{"compound": "PaSc2Cs2Te6", "space_group": "C2/m", "method": "r²SCAN+rVV10 shifted to the HSE06 gap", "static refractive index n(0)": 2.39, "electronic contribution to the dielectric constant": 5.71, "n(589 nm)": 2.64, "long-wavelength Δn": 0.211, "Δn(589 nm)": 0.402, "direct absorption edge (α = 1 μm⁻¹) [eV]": 2.07}